HISS run on orthorhombic AgCd2GaO4 (space group Pmn21) finished: average volume per atom = 14.8 A^3/atom
BEEF-vdW run on monoclinic YInS3 (space group Cm) finished: average volume per atom = 27.2 A^3/atom